First-principles data

formula & case & functional & remark & result \\
\hline
wurtzite AlN co-doped with 25% Mg and 25% Hf on the cation sublattice, with the dopants filling adjacent basal planes one after another & variable-cell relaxation to zero stress, Al$_{24}$Mg$_{12}$Hf$_{12}$N$_{48}$ supercell, single-domain state & r2SCAN & not checked against measurements & elastic tensor component C$_{11}$ 278 GPa; elastic tensor component C$_{12}$ 110 GPa; elastic tensor component C$_{13}$ 116 GPa; elastic tensor component C$_{33}$ 244 GPa; elastic tensor component C$_{44}$ 68 GPa \\
cadmium-doped wurtzite ZnO (25% of cation sites) & (0001) thin film under 0% biaxial strain, one quasirandom Zn$_{36}$Cd$_{12}$O$_{48}$ supercell, monodomain state & r2SCAN & not checked against measurements & elastic tensor component C$_{11}$ 185 GPa; elastic tensor component C$_{12}$ 121 GPa; elastic tensor component C$_{13}$ 108 GPa; elastic tensor component C$_{33}$ 184 GPa; elastic tensor component C$_{44}$ 32 GPa \\
polar orthorhombic (Pca21) Hf0.5Zr0.5O2 with C on 1.56% of the anion sites and compensating vacancies on 1.56% of the O sites & stress-free, one quasi-random Hf16Zr16CO62 cell, single domain, axis 1 the long one and 3 along the polarization as counted from fluorite & r2SCAN & not checked against measurements & elastic tensor component C$_{11}$ 355 GPa; elastic tensor component C$_{22}$ 411 GPa; elastic tensor component C$_{33}$ 411 GPa; elastic tensor component C$_{23}$ 136 GPa; elastic tensor component C$_{13}$ 109 GPa; elastic tensor component C$_{12}$ 139 GPa \\
polar orthorhombic (Pca21) ZrO$_{2}$ with Ga on 3.12% of the cation sites and V on 3.12% of the cation sites & σ = 0, Zr$_{30}$GaVO$_{64}$ SQS (one configuration), monodomain, direction 1 = longest axis, direction 3 = +P defined from the fluorite structure & r2SCAN & not checked against measurements & elastic tensor component C$_{11}$ 285 GPa; elastic tensor component C$_{22}$ 370 GPa; elastic tensor component C$_{33}$ 374 GPa; elastic tensor component C$_{23}$ 125 GPa; elastic tensor component C$_{13}$ 86 GPa; elastic tensor component C$_{12}$ 111 GPa \\
cadmium-doped wurtzite ZnS (8.33% of cation sites) & zero stress, one Zn$_{44}$Cd$_{4}$S$_{48}$ special quasirandom structure (SQS), single-domain & PBEsol & not checked against measurements & elastic tensor component C$_{11}$ 121 GPa; elastic tensor component C$_{12}$ 59 GPa; elastic tensor component C$_{13}$ 46 GPa; elastic tensor component C$_{33}$ 143 GPa; elastic tensor component C$_{44}$ 27 GPa \\
cation-deficient wurtzite Zn$_{0.67}$Mg$_{0.33}$O with 2.08% of cation sites vacant to compensate Ga on 4.17% of cation sites & zero stress, one Zn$_{29}$Mg$_{16}$Ga$_{2}$O$_{48}$ special quasirandom structure (SQS), single-domain & PBEsol & not checked against measurements & elastic tensor component C$_{11}$ 188 GPa; elastic tensor component C$_{12}$ 109 GPa; elastic tensor component C$_{13}$ 95 GPa; elastic tensor component C$_{33}$ 173 GPa; elastic tensor component C$_{44}$ 39 GPa \\
HfO$_{2}$:La (Pca2₁, 6.25% cation-site substitution, 1.56% of O sites vacant for charge balance) & (001)-oriented film, ε = 0% (biaxial), one Hf$_{30}$La$_{2}$O$_{63}$ special quasirandom structure, monodomain, x1 along the long cell axis, x3 along P referenced to fluorite & LDA & not checked against measurements & elastic tensor component C$_{11}$ 389 GPa; elastic tensor component C$_{22}$ 380 GPa; elastic tensor component C$_{33}$ 376 GPa; elastic tensor component C$_{23}$ 134 GPa; elastic tensor component C$_{13}$ 128 GPa; elastic tensor component C$_{12}$ 157 GPa \\
polar orthorhombic (Pca21) ZrO$_{2}$ with Sr on 6.25% of the cation sites and Nb on 12.5% of the cation sites & σ = 0, Zr$_{26}$Nb$_{4}$Sr$_{2}$O$_{64}$ SQS (one configuration), monodomain, direction 1 = longest axis, direction 3 = +P defined from the fluorite structure & r2SCAN+rVV10 & not checked against measurements & elastic tensor component C$_{11}$ 305 GPa; elastic tensor component C$_{22}$ 352 GPa; elastic tensor component C$_{33}$ 367 GPa; elastic tensor component C$_{23}$ 124 GPa; elastic tensor component C$_{13}$ 98 GPa; elastic tensor component C$_{12}$ 118 GPa \\
polar o-phase ZrO$_{2}$ (Pca2_1) doped with Sr on 3.12% of cation sites, with 1.56% of the O sites vacant for charge compensation and a further 1.56% vacant uncompensated & σ = 0, Zr$_{31}$SrO$_{62}$ SQS (one configuration), monodomain, direction 1 = longest axis, direction 3 = +P defined from the fluorite structure & HSE06 & not checked against measurements & elastic tensor component C$_{11}$ 333 GPa; elastic tensor component C$_{22}$ 372 GPa; elastic tensor component C$_{33}$ 371 GPa; elastic tensor component C$_{23}$ 123 GPa; elastic tensor component C$_{13}$ 100 GPa; elastic tensor component C$_{12}$ 129 GPa \\